Calculated properties

| crystal | space group | theory | result |
|---|---|---|---|
| sodium tetrachlorogallate (NaGaCl$_4$) | P2$_1$2$_1$2$_1$, #19 | r²SCAN+rVV10 | K/G 2.04; speed of longitudinal sound waves 3.25 km/s; transverse acoustic velocity 1.77 km/s; Debye velocity 1.97 km/s; Θ$_D$ 201 K; κ$_{ph}$,min 0.44 W m-1 K-1 |
| CoNi$_2$Sb$_6$ | P-31m, #162 | DFT-r2SCAN | plasma frequency 3.23 eV; rms band velocity at the Fermi level 5.39 ×10⁵ m/s; product of resistivity and mean free path 28.2 ×10⁻¹⁶ Ω m²; smallest principal plasma frequency 2.48 eV; largest principal plasma frequency 4.35 eV; best-axis ρλ 17.1 ×10⁻¹⁶ Ω m² |
| Sc2PaIO8 | Cmmm | DFT-r2SCAN | hole eff. mass (a direction) 0.38 m0; hole eff. mass (c direction) 2.4 m0; hole effective mass along the b axis 44 m0 |
| BaBiCaH | P4/nmm, #129 | r²SCAN+rVV10 | electric field gradient (EFG) V$_{zz}$ at hydrogen nuclei -0.126 ×10²¹ V/m²; (V$_{xx}$ − V$_{yy}$)/V$_{zz}$ at the H site 0.00; absolute value of the nuclear quadrupole coupling constant of hydrogen 0.0087 MHz; position of the highest-frequency peak in the hydrogen NQR spectrum 0.0065 MHz |